According to DLPNO-CCSD(T)/CBS//B3LYP-D4 plus ωB97M-V/SMD solvation, aqueous-phase Si–H scission of Si(OH)3-H by HF (associative pathway, 3 additional explicit waters, etchant concentration 1 mol/L) (remark: this method missed its lab check) has a Gibbs energy barrier at 25 °C (largest rise from the reactants or any minimum reached first) of 77.0 kJ/mol and a log10 of the Eyring rate per bond in s⁻¹ (25 °C, 1 mol/L of etchant) of -0.7.
At the LC-ωPBE-D3(BJ)/SMD//B3LYP-D4 level, the oxidation of the Si–Ge bond in the SiGe cluster model Si(GeH3)(OH)2-GeH3 by HOCl in aqueous solution (3 additional explicit water molecules, 1 M etchant, stepwise oxidation) (remark: this method missed its lab check; ωB97M-V's barriers for Ge and SiGe are far above those from measured etch rates) shows a Gibbs energy barrier at 25 °C (largest rise from the reactants or any minimum reached first) of 101.4 kJ/mol and a log10 of the Eyring rate per bond in s⁻¹ (25 °C, 1 mol/L of etchant) of -5.0.
At the ωB97M-V/SMD//B3LYP-D4 level, the aqueous cleavage of the Si-Cl bond of SiCl3-Cl by water (helped by HF) (3 further explicit waters, etchant at 1 mol/L, an alternative to the lowest path found, associative path) (remark: this method missed its lab check) shows a Gibbs energy barrier at 25 °C (largest rise from the reactants or any minimum reached first) of 57.6 kJ/mol.
According to ωB97M-V/SMD//B3LYP-D4, the aqueous cleavage of the Ga-N bond of Ga(OH)2(H2O)-NH2 (a cluster model of GaN) by OH⁻ (3 further explicit waters, etchant at 1 mol/L, hydrolysis) (remark: this method missed its lab check; the metal has fewer neighbors than in many solids, so may react far more easily than its film; the metal may hold too few waters; ωB97M-V's barriers on metals are below measured ones) has a Gibbs energy barrier at 25 °C (largest rise from the reactants or any minimum reached first) of 4.1 kJ/mol and a log10 of the Eyring rate per bond in s⁻¹ (25 °C, 1 mol/L of etchant) of 12.1.
At the LC-ωPBE-D3(BJ)/SMD//B3LYP-D4 level, the aqueous cleavage of the Si-N bond of SiF3-NHSiH3 (a cluster model of silicon nitride) by HF with H3O⁺ (3 further explicit waters, etchant at 1 mol/L, its parts already together, an alternative to the lowest path found, associative path) (remark: this method missed its lab check; rough, as a constrained structure stands in for a saddle; the vibrations don't confirm a saddle; a structure keeps a stray imaginary mode; ωB97M-V's Si-N barriers are far below those from measured etch rates) shows a Gibbs energy barrier at 25 °C (largest rise from the reactants or any minimum reached first) of 63.0 kJ/mol.
At the r²SCAN-D4/SMD//B3LYP-D4 level, the scission by HF(aq) with HCl(aq) of the Si–N bond in the Si(OH)3-NH2 cluster model of SiN_x (associative route in 1 M pre-associated etchant with 3 extra explicit solvent waters) (remark: this method missed its lab check; ωB97M-V's Si-N barriers are far below those from measured etch rates) shows a Gibbs energy barrier at 25 °C (largest rise from the reactants or any minimum reached first, even off the path) of 17.7 kJ/mol and a log10 of the Eyring rate per bond in s⁻¹ (25 °C, 1 mol/L of preassociated etchant) of 9.7.
At the ωB97M-V/SMD//B3LYP-D4 level, the aqueous cleavage of the Ge-N bond of Ge(OH)3-NH2 (a cluster model of the oxidised surface of a nitride of Ge) by HCl (3 further explicit waters, etchant at 1 mol/L, its parts already together, associative path) (remark: this method missed its lab check) shows a Gibbs energy barrier at 25 °C (largest rise from the reactants or any minimum reached first, even off the path) of 37.1 kJ/mol and a log10 of the Eyring rate per bond in s⁻¹ (25 °C, 1 mol/L of preassociated etchant) of 6.3.
According to LC-ωPBE-D3(BJ)/SMD//B3LYP-D4, the Ti–O scission reaction between HF and a water-solvated titanium silicate cluster (Ti(OH)3-OSi(OH)3) (3 additional explicit water molecules, 1 M etchant, pathway in which the metal first binds the incoming group) (remark: this method missed its lab check; the metal has fewer neighbors than in many solids, so may react far more easily than its film; the metal may hold too few waters; ωB97M-V's barriers on metals are below measured ones; forms with a further bridge, which can be much lower, were left out) has a Gibbs energy barrier at 25 °C (largest rise from the reactants or any minimum reached first) of 33.3 kJ/mol and a log10 of the Eyring rate per bond in s⁻¹ (25 °C, 1 mol/L of etchant) of 7.0.
At the ωB97M-V/C-PCM//B3LYP-D4 level, the cleavage of the Ge–O bond by aqueous OH⁻ in the Ge(OH)2F-OGe(OH)3 cluster model of GeO2 (associative pathway, 3 additional explicit waters, etchant concentration 1 mol/L) (remark: this method missed its lab check) shows a Gibbs energy barrier at 25 °C (largest rise from the reactants or any minimum reached first) of 60.6 kJ/mol and a log10 of the Eyring rate per bond in s⁻¹ (25 °C, 1 mol/L of etchant) of 2.2.
According to LC-ωPBE-D3(BJ)/SMD//B3LYP-D4, aqueous-phase HF2⁻ attack cleaving the B–O linkage of a B(OH)2-OSi(OH)3 cluster representing borosilicate glass (3 additional explicit waters, etchant concentration 1 mol/L, associative mechanism, alternative to the lowest-energy path located) (remark: this method missed its lab check) has a Gibbs energy barrier at 25 °C (largest rise from the reactants or any minimum reached first) of 45.2 kJ/mol.
According to ωB97M-V/C-PCM//B3LYP-D4, the aqueous cleavage of the Si-Cl bond of Si(OSiH3)(OH)2-Cl (a cluster model of SiO2 with leftover Cl) by water (helped by HF) (associative pathway, 3 additional explicit waters, etchant concentration 1 mol/L) (remark: this method missed its lab check) has a Gibbs energy barrier at 25 °C (largest rise from the reactants or any minimum reached first) of 51.5 kJ/mol and a log10 of the Eyring rate per bond in s⁻¹ (25 °C, 1 mol/L of etchant) of 3.8.
At the PBE0-D3(BJ)/SMD//B3LYP-D4 level, OH⁻-induced rupture of the Si–Cl bond of SiCl(OH)2-Cl in aqueous media (3 additional explicit waters, etchant concentration 1 mol/L, associative mechanism, alternative to the lowest-energy path located) (remark: this method missed its lab check) shows a Gibbs energy barrier at 25 °C (largest rise from the reactants or any minimum reached first) of 57.8 kJ/mol.